Simulation summary

Crystal & Case & Functional & Shortest N–Ir bond length between adsorbate and surface [angstrom] & N–H bond distance in the adsorbate [angstrom] & N–N bond distance in the adsorbate [angstrom] \\
\hline
N2H4 on EtCp-precovered Ir(111) (1.2 EtCp/nm²) & 1.61 nm² cell & rev-vdW-DF2 & 2.14 & 1.03 & 1.45 \\